First-principles data

In$_4$Al$_4$As$_7$Sb (Pm), (001)-plane biaxial strain: +1%, cell clamped out of plane / DFT (PBE) / nearest-neighbor distance averaged over all atoms: 2.564 Å / shortest In nearest-neighbour distance: 2.657 Å / largest In–ligand distance in the first coordination shell: 2.832 Å
CoNiCu (Imm2), +3.6% shear strain between [010] and [100] / DFT (PBEsol) / nearest-neighbor distance averaged over all atoms: 2.433 Å / shortest Cu nearest-neighbour distance: 2.449 Å / largest Cu–ligand distance in the first coordination shell: 2.519 Å